{"compound": "Hf2CN(100)", "space_group": "P4/nmm, no. 129", "system": "6.4 Å film", "method": "r²SCAN+SOC", "near-Fermi-level density of states (DOS, window half-width ≈ 0.2 eV) [states/eV per atom]": 0.495}